Calculated properties

At the r²SCAN level, thallium metaborate (TlBO2) (P41) shows a nearest neighbours (B–O) of 1.34 Å and a nearest neighbours (Tl–O) of 2.44 Å.